Hf2TiN2 (P2/m) by DFT (PBEsol) => density of states within about 0.4 eV of the Fermi level 0.448 states/eV per atom